DFT results

compound	space group	case	functional	mean in-plane true stress (at 0.8% biaxial strain) [GPa]	mean in-plane true stress (at 2% biaxial strain) [GPa]	mean in-plane true stress (at 4% biaxial strain) [GPa]	mean in-plane true stress (at 6% biaxial strain) [GPa]	mean in-plane true stress (at 8% biaxial strain) [GPa]
NbAl₃	I4/mmm, #139	D022 structure, in biaxial tension in (100), equal strains in the plane, free along its normal	r2SCAN meta-GGA	2.23	5.27	9.61	13.1	15.7